Calculated properties

Cd$_2$Hg$_2$SSe$_3$ in Pm, $\mathrm{V_{Cd}}^{×}$ center (next to 1 S and 3 Se), 32-atom cell, from the pure elements by DFT-HSE06 (remark: doubtful: it includes the strain energy of another functional's geometry) → ΔE$_f$ 4.17 eV
Ti$_4$BiN$_2$S in P$\bar{6}$m2, $\mathrm{Zr_{Ti}}$ center (site 1 of 2), 1 in 16 by DFT-PBEsol → substitution energy E$_{sub}$ 0.07 eV
La$_6$RhZn$_2$ in P$\bar{6}$2m, $\mathrm{V_{Zn}}^{×}$ center, 27-atom cell by DFT-HSE06 → average DOS within approximately ±0.4 eV of the Fermi level 1.018 states/eV per atom
MgCd4O5 in I-4, (100) surface, 7.8 Å film by mTASK → electron affinity (EA) 4.04 eV
Zr$_2$Nb$_2$CN in P4mm, $\mathrm{Hf_{Zr}}$ center (next to 1 N), 25% Hf by rev-vdW-DF2 → average DOS within approximately ±0.4 eV of the Fermi level 0.702 states/eV per atom
Al$_2$BP$_3$, (100) slab, about 7 Å thick (on the ordered crystal's own axes), with N for the outermost P by TASK → E$_{vac}$ − E$_{VBM}$ 4.73 eV
CsCrTe$_2$ in R3m, $\mathrm{V_{Cr}}^{×}$ center, 28-atom cell by DFT-HSE06 → calculated largest E$_g$ near the Fermi energy 0.616 eV, calculated HOMO-LUMO energy gap ΔE$_{HL}$ 0.000 eV, M$_{tot}$ per cell 15 μ_B, maximum spin magnetic moment on a single atom 3.413 μ_B
Li$_3$CuCl$_4$ in R3m, $\mathrm{O_{Cl}}$ center (site 4 of 4), 1 in 16 by PBEsol+SOC → M$_{tot}$ per cell 0.990 μ_B, maximum spin magnetic moment on a single atom 0.302 μ_B, magnitude of the largest atomic orbital magnetic moment 0.135 μ_B
TiNiAl$_2$ in P3m1, $\mathrm{Pt_{Ni}}$ center, 1 in 9 by DFT-PBEsol → substitution energy E$_{sub}$ -1.07 eV
MgZn2S3 in Cm, In substituting for Zn, 1 in 10 by SevenNet-l3i5 (machine-learned potential) → substitution energy E$_{sub}$ 0.95 eV
KAsF6 in C2/m by DFT-r2SCAN (remark: doubtful) → hole eff. mass (directional harmonic avg.) 6.800 m0
SnGeSeTe in R3m by HSE06@PBE → calculated lowest direct bandgap 0.669 eV
Ta4Al2CN in P-3m1, (11-20) surface, 6.0 Å film by DFT-r2SCAN → surface energy σ 2.67 J m⁻²
AuTe2Cl in Cm, (010) surface, 4.0 Å film by DFT-HSE06 (remark: doubtful) → calculated VBM–CBM gap 0.88 eV
TaNb$_3$Co$_{12}$ in Im$\bar{3}$m by MACE-MPA-0 (machine-learned potential) → V/N 12.2 Å³/atom
Zn$_2$AlTe$_4$ in P$\bar{4}$2m by DFT-HSE06 → average DOS within approximately ±0.4 eV of the Fermi level 0.493 states/eV per atom